Computed values

HSEsol gives a neutral Al-on-Ga antisite (site 1 of 2) in Al5As7Ga2 (R3m) (42 atoms per supercell) a calculated max. energy gap near EF of 1.886 eV and a calculated energy gap between occupied and unoccupied states of 1.886 eV.